Computed values

oxygen-vacancy–sulfur complex near the amorphous SiO₂/amorphous InGaZnO₄ interface (model no. 2), distance from interface 1 into the amorphous InGaZnO₄: 0.5 Å
functional: HSE
remark: one site in one model; a metastable level; the glass itself may hold the carrier; includes a wider rearrangement of the stack; this method missed its lab check
thermodynamic transition level ε(+2/+1) relative to the valence band maximum of amorphous InGaZnO₄: 2.00 eV
thermodynamic transition level ε(+1/0) relative to the valence band maximum of amorphous InGaZnO₄: 0.73 eV

oxygen-vacancy–sulfur complex near the interface of an amorphous Al₂O₃ film on amorphous InGaZnO₄, distance from interface 2 into the amorphous InGaZnO₄: 0.7 Å
functional: TASK
remark: one site in one model; a metastable level in HSE06; the glass itself may hold the carrier; a nearby site is lower; a lower state of another sort isn't counted; includes a wider rearrangement of the stack; an unsure charge correction; the same calculation in HSE06 missed its lab check
thermodynamic transition level ε(+3/+2) relative to the valence band maximum of amorphous InGaZnO₄: 0.42 eV